Task: estimate the LAK + Landauer transport result for Ta at the Σ5 [001] symmetric tilt grain boundary with (210) boundary plane in fcc Rh (substitutional at Rh site, 3.1 solute atoms/nm²) (remark: the same calculation in r2SCAN missed its lab check on pure metals' clean boundaries; may not be converged).
Answer: impurity-induced excess boundary resistance (resistance × area) 0.17 fΩ m², RA product 0.472 fΩ m², electron reflection coefficient R (mean) 52.8 % and G/A (Landauer) 1.119 ×10¹⁵ S/m²

Q: What does LAK + Landauer transport give for asymmetric high-angle grain boundary in bcc Mo, Σ33 (-2 -13 5)/(-3 -3 2), 33.6°, with interstitial C impurity (76 sites prescreened with a machine-learned potential, this one at rank 24 from the most stable, 0.72 solute atoms per square nanometre) (remark: the same calculation in r2SCAN missed its lab check on pure metals' clean boundaries)?
A: The impurity-induced excess boundary resistance (resistance × area) is 0.079 fΩ m², the RA product is 0.965 fΩ m², the ⟨R⟩ for electrons impinging from the (-2 -13 5) grain is 53.3 %, the ⟨R⟩ for electrons impinging from the (-3 -3 2) grain is 52.9 % and the G/A (Landauer) is 0.5500 ×10¹⁵ S/m².

Task: estimate the r2SCAN + Landauer transport result for N_i at the (113) twin boundary in TiSi<sub>2</sub> (C54) (coverage of 1.4 solute atoms per nm², with c the longest axis and a the shortest) (remark: this method missed its lab check on pure metals' clean boundaries; may not be converged).
Answer: impurity-induced excess boundary resistance (resistance × area) 0.2 fΩ m², RA product 1.87 fΩ m², electron reflection coefficient R (mean) 52.9 % and G/A (Landauer) 0.2830 ×10¹⁵ S/m²

Q: What does LDA + Landauer transport give for the fcc Cu Σ9 (221)[1-10] symmetrical tilt grain boundary containing Co (substitutional at Cu site, 1.3 solute atoms/nm²) (remark: the same calculation in r2SCAN missed its lab check on pure metals' clean boundaries; the solute hardly binds there; the solute's site lies off the boundary plane; what a magnetic solute adds depends strongly on the functional; may not be converged)?
A: The impurity-induced excess boundary resistance (resistance × area) is 0.111 fΩ m², the RA product is 0.352 fΩ m², the electron reflection coefficient R (mean) is 28.7 % and the G/A (Landauer) is 0.8138 ×10¹⁵ S/m².

Task: estimate the r2SCAN + Landauer transport result for the Co-doped (10-13)[1-210] symmetric tilt grain boundary in hcp Ru (substitutional at Ru site, 1.5 solute atoms/nm²) (remark: this method missed its lab check on pure metals' clean boundaries; the functionals differ widely on the added resistance; what a magnetic solute adds depends strongly on the functional; the functionals differ on the solute's moment; may not be converged).
Answer: impurity-induced excess boundary resistance (resistance × area) 0.024 fΩ m², RA product 0.343 fΩ m², electron reflection coefficient R (mean) 37.7 % and G/A (Landauer) 1.099 ×10¹⁵ S/m²

Q: What does LAK + Landauer transport give for Σ5 (210)[001] symmetric tilt grain boundary of Cu3Au-type Al<sub>3</sub>Sc with substitutional P on Al sites (GB solute coverage = 2.68 atoms nm⁻²) (remark: the same calculation in r2SCAN missed its lab check on pure metals' clean boundaries; may not be converged)?
A: The impurity-induced excess boundary resistance (resistance × area) is 0.5 fΩ m², the RA product is 2.06 fΩ m², the electron reflection coefficient R (mean) is 54.2 % and the G/A (Landauer) is 0.2626 ×10¹⁵ S/m².

Q: What does PBEsol + Landauer transport give for Ag substituting for Al at the Σ5 (310)[001] symmetric tilt grain boundary in CsCl-type NiAl (3.86 solute atoms per nm²) (remark: the same calculation in r2SCAN missed its lab check on pure metals' clean boundaries; the solute changed the boundary's structure; may not be converged)?
A: The impurity-induced excess boundary resistance (resistance × area) is 0.113 fΩ m², the RA product is 0.669 fΩ m², the electron reflection coefficient R (mean) is 40.2 % and the G/A (Landauer) is 0.6015 ×10¹⁵ S/m².

Q: What does r2SCAN + Landauer transport give for Mn on the Al site at the Σ3 (112)[1-10] symmetric tilt grain boundary of CsCl-type RuAl (GB solute coverage = 2.29 atoms nm⁻²) (remark: this method missed its lab check on pure metals' clean boundaries; what a magnetic solute adds depends strongly on the functional; the functionals differ on the solute's moment; may not be converged)?
A: The impurity-induced excess boundary resistance (resistance × area) is 0.252 fΩ m², the RA product is 0.907 fΩ m², the electron reflection coefficient R (mean) is 55.4 % and the G/A (Landauer) is 0.6105 ×10¹⁵ S/m².

Q: What does PBEsol with spin–orbit coupling + Landauer transport give for O-decorated Σ11 (113)[1-10] STGB of FCC Ir (substitutional at Ir site, 8.16 solute atoms/nm²) (remark: the same calculation in r2SCAN missed its lab check on pure metals' clean boundaries; the solute changed the boundary's structure)?
A: The impurity-induced excess boundary resistance (resistance × area) is 0.514 fΩ m², the RA product is 0.845 fΩ m², the electron reflection coefficient R (mean) is 62.1 % and the G/A (Landauer) is 0.7348 ×10¹⁵ S/m².

Q: What does PBEsol + Landauer transport give for the S_Si substitutional defect at the (011) twin boundary of MnP-type NiSi (GB solute coverage = 1.51 atoms nm⁻²) (remark: the same calculation in r2SCAN missed its lab check on pure metals' clean boundaries; may not be converged)?
A: The impurity-induced excess boundary resistance (resistance × area) is -0.040 fΩ m², the RA product is 1.74 fΩ m², the electron reflection coefficient R (mean) is 49.8 % and the G/A (Landauer) is 0.2861 ×10¹⁵ S/m².